Calculated properties

PBEsol on HSE06 geometries gives the In<sub>Hf</sub>–Nb<sub>Hf</sub> pair in baddeleyite-type hafnium oxide (charge -1, spin 1/2, about C1 symmetry, nucleus: Nb with 7 O at 1.94 to 2.27 Å, part of the defect and with the most spin) (remark: transition-metal guests' couplings missed their lab check; the orbital term is left out, and may be large) an axial ⁹³Nb hyperfine coupling b (A∥ = a + 2b) of 99.4 MHz.
HSE06 gives the Nb<sub>Zr</sub>–Va<sub>O</sub> pair in monoclinic zirconia (charge 0, spin 1/2, on the O site with 4 Zr at a mean 2.21 Å, about C1 symmetry, nucleus: Nb with 6 O at 2.04 to 2.26 Å, part of the defect and with the most spin) (remark: transition-metal guests' couplings missed their lab check; the orbital term is left out, and may be large) an axial ⁹³Nb hyperfine coupling b (A∥ = a + 2b) of -90.3 MHz.
r²SCAN on HSE06 geometries predicts that a Nb<sub>Si</sub> center in 4H-silicon carbide (4H polytype, charge -1, spin 1, on the quasi-cubic site of Si, about C3v symmetry, nucleus: Nb with 5 C at 2.08 to 2.78 Å, part of the defect and with the most spin) (remark: transition-metal guests' couplings missed their lab check; the orbital term is left out, and may be large; in a test radical the isotropic part was over 25% off the all-electron value) has an axial ⁹³Nb hyperfine coupling b (A∥ = a + 2b) of 18.7 MHz.